monoclinic Ni5Pt7 (Pm) was studied in r2SCAN, where its ⟨q_Bader⟩(Ni) equals 0.37 e and its ⟨q_Bader⟩(Pt) equals -0.27 e.
Within r2SCAN+rVV10, rhombohedral Pd3Te8 (R-3) is found to have a g(EF) of 0.47 per eV per atom.
monoclinic Ag4Au3 (C2/m) was studied in r2SCAN, where its D(EF) with spin-orbit interaction equals 0.25 per eV per atom.
hexagonal NdRu3B2 (P6/mmm) was studied in r2SCAN, where its EFG Vzz (Ru) equals -6.47 ×10²¹ V/m², its (Vxx − Vyy)/Vzz at the Ru site equals 0.96, its Ru quadrupolar coupling magnitude equals 72.0 MHz, its highest nuclear quadrupole resonance frequency of ruthenium equals 19.1 MHz, its EFG Vzz (B) equals -0.14 ×10²¹ V/m² and its (Vxx − Vyy)/Vzz at the B site equals 0.00.